rhodium aluminum silicide Rh<sub>5</sub>Al<sub>2</sub>Si in Pbam, #55
functional: r²SCAN
reflectivity for light of wavelength 450 nm: 60 %
reflectivity for light of wavelength 550 nm: 60 %
reflectivity for light of wavelength 633 nm: 58 %
reflectivity for light of wavelength 650 nm: 58 %

Mg-Au-Ga compound Mg<sub>2</sub>AuGa in Fm-3m, #225
functional: r²SCAN
reflectivity for light of wavelength 450 nm: 88 %
reflectivity for light of wavelength 550 nm: 91 %
reflectivity for light of wavelength 633 nm: 91 %
reflectivity for light of wavelength 650 nm: 92 %